DFT results

With GGA-PBEsol, we obtain for a neutral O interstitial in Na4TiO4 (space group P-1) (36-atom cell) a computed widest gap in the density of states around E_F of 3.060 eV and a computed energy gap between occupied and unoccupied states of 3.060 eV.
With HSE06+SOC, we obtain for the As_Te defect in tetragonal MnCd4Se4Te (space group I-4, No. 82) (substitution level 1/4) a computed widest gap in the density of states around E_F of 1.029 eV, a net spin magnetic moment per cell of 18.99 μ_B, a maximum spin magnetic moment on a single atom of 4.453 μ_B and a max. abs. orbital moment on a single atom of 0.087 μ_B.
Experiment gives undoped MgSiN2 (Pna21) a band gap of 5.6 eV (X-ray emission and absorption). Calculations on the Te_Si defect in orthorhombic MgSiN2 (substitution level 1/8) with HSE yield a computed widest gap in the density of states around E_F of 2.825 eV and a computed energy gap between occupied and unoccupied states of 2.825 eV.
Calculations on rhombohedral YLa3O6 (space group R-3, No. 148) with MS0 yield a computed widest gap in the density of states around E_F of 4.418 eV and a computed energy gap between occupied and unoccupied states of 4.418 eV.
Calculations on the neutral V_Sn defect in a sheet of TiSnO3 (30 atoms per supercell) with HISS yield a computed widest gap in the density of states around E_F of 3.780 eV and a computed energy gap between occupied and unoccupied states of 3.780 eV.
With HSE, we obtain for a neutral Zn vacancy (site 1 of 2) in Cs2Zn3S4 (space group Ibam) (36-atom cell) a computed widest gap in the density of states around E_F of 3.206 eV, a computed energy gap between occupied and unoccupied states of 0.458 eV, a net spin magnetic moment per cell of 2 μ_B and a maximum spin magnetic moment on a single atom of 0.324 μ_B.
With r²SCAN, we obtain for the Ge_Si defect in monoclinic Bi2Si2O7 (space group C2/m, No. 12) (substitution level 1/6) a computed widest gap in the density of states around E_F of 2.685 eV and a computed energy gap between occupied and unoccupied states of 2.685 eV.
Calculations on monoclinic Zr3Mg2O8 (space group C2/m, No. 12) with HSE yield a computed widest gap in the density of states around E_F of 5.465 eV and a computed energy gap between occupied and unoccupied states of 5.465 eV.
With HSE, we obtain for the P_Ge defect (site 1 of 2) in tetragonal GeSi3 (space group P-4m2, No. 115) (substitution level 1/12) a computed widest gap in the density of states around E_F of 0.840 eV and a computed energy gap between occupied and unoccupied states of 0.000 eV.
As measured, undoped CdSe (zincblende, F-43m) has a band gap of 1.7 eV (300 K). Calculations on the Ru_Cd defect in zinc-blende CdSe (substitution level 1/16) with r²SCAN yield a computed widest gap in the density of states around E_F of 0.390 eV and a computed energy gap between occupied and unoccupied states of 0.000 eV.
Calculations on P substituting for S (next to 2 Hg and 4 Mg) in Mg3HgS4 (space group Cmmm) (1 in 16) with HSE (remark: doubtful) yield a computed widest gap in the density of states around E_F of 0.674 eV, a net spin magnetic moment per cell of 0.500 μ_B and a maximum spin magnetic moment on a single atom of 0.150 μ_B.
Calculations on the As_S defect in orthorhombic TaRb3S2Se2 (space group Fmm2, No. 42) (dopant: As, 12.5%) with DSH (remark: doubtful) yield a computed widest gap in the density of states around E_F of 2.067 eV.
With HSE, we obtain for the Br_Cl defect in orthorhombic CrFCl2 (space group Immm, No. 71) (substitution level 1/16) a computed widest gap in the density of states around E_F of 3.599 eV, a computed energy gap between occupied and unoccupied states of 3.599 eV, a net spin magnetic moment per cell of 0.000 μ_B and a maximum spin magnetic moment on a single atom of 2.591 μ_B.
With SCAN+rVV10, we obtain for Ti5Pt4NiGe5 (space group Cm) a computed widest gap in the density of states around E_F of 0.957 eV and a computed energy gap between occupied and unoccupied states of 0.957 eV.
With N12-SX, we obtain for monoclinic CuKRbAs (space group P2_1/m, No. 11) a computed widest gap in the density of states around E_F of 1.782 eV and a computed energy gap between occupied and unoccupied states of 1.782 eV.
With MS1, we obtain for the neutral V_N defect (next to 4 B) in tetragonal AlBN2 (space group P-4m2, No. 115) (32 atoms per supercell) (remark: doubtful: the moment doesn't fit the electron count, so bands are partly filled on this k-mesh) a computed widest gap in the density of states around E_F of 0.941 eV and a computed energy gap between occupied and unoccupied states of 0.000 eV.